Computed values

Task: estimate the PBE result for GdLu2ScO6 (P-1).
Answer: enthalpy of formation -3.51 eV per atom

Q: What does r2SCAN give for orthorhombic zinc tin nitride (Pna21, No. 33)?
A: The volume is 13.5 Å^3/atom.

Q: What does HSE06 give for Pb2TiReO6 (P-1)?
A: The enthalpy of formation is -1.78 eV per atom.

Task: estimate the r2SCAN result for PdGeTeO6 (C2, No. 5).
Answer: mass per unit volume 6.36 g cm⁻³, decomposition energy (negative if stable) 80 meV per atom and cohesive energy per atom 4.10 eV per atom